First-principles data

r2SCAN run on Na2ClF (P4/mmm) finished: ρ_calc = 2.336 g/cm^3, average nearest-neighbor distance = 2.600 angstrom, a = 3.705 angstrom, lattice parameter c = 5.200 angstrom, average nearest-neighbor distance at the 6-coordinate Na site = 2.613 angstrom
PBE run on Ga2AlSbAs2 (No. 44) finished: ρ_calc = 4.705 g/cm^3, average nearest-neighbor distance = 2.519 angstrom, a = 4.181 angstrom, lattice constant b = 12.52 angstrom, lattice parameter c = 5.906 angstrom, average nearest-neighbor distance at the 4-coordinate Sb site = 2.664 angstrom
PBE+D3(BJ) run on GeSSe (P-3m1) finished: ρ_calc = 4.879 g/cm^3, average nearest-neighbor distance = 2.495 angstrom, a = 3.502 angstrom, lattice parameter c = 11.77 angstrom, average nearest-neighbor distance at the 6-coordinate Ge site = 2.495 angstrom; vs experiment: GeSSe (α): density 4 g/cm³
PBE run on ordered Ta0.5Nb0.5P (No. 1) finished: ρ_calc = 8.742 g/cm^3, average nearest-neighbor distance = 2.538 angstrom, a = 4.724 angstrom, lattice constant b = 6.185 angstrom, lattice parameter c = 7.467 angstrom
PBE run on PdFe2 (No. 164) finished: ρ_calc = 9.009 g/cm^3, average nearest-neighbor distance = 2.624 angstrom, a = 2.680 angstrom, lattice parameter c = 6.462 angstrom, average nearest-neighbor distance at the 12-coordinate Fe site = 2.659 angstrom
PBE run on ordered PbTe0.5S0.5 (No. 123) finished: ρ_calc = 8.560 g/cm^3, average nearest-neighbor distance = 3.251 angstrom, a = 3.776 angstrom, average nearest-neighbor distance at the 13-coordinate Pb site = 3.469 angstrom
PBEsol run on ordered Sn0.5Ge0.5Sb2Te4 (No. 8) finished: ρ_calc = 6.270 g/cm^3, average nearest-neighbor distance = 2.873 angstrom, a = 13.55 angstrom, lattice constant b = 6.054 angstrom, lattice parameter c = 12.15 angstrom, angle β between the conventional lattice vectors a and c = 115.5 degrees
PBEsol run on ZnCo2S4 (Fd-3m), +1.2% biaxial strain in the (110) plane finished: ρ_calc = 4.782 g/cm^3, average nearest-neighbor distance = 2.250 angstrom, minimum first-shell coordination distance d_min of S = 2.234 angstrom, maximum distance from S to its first-shell neighbors = 2.335 angstrom, lattice strain perpendicular to the (110) planes = -0.940 %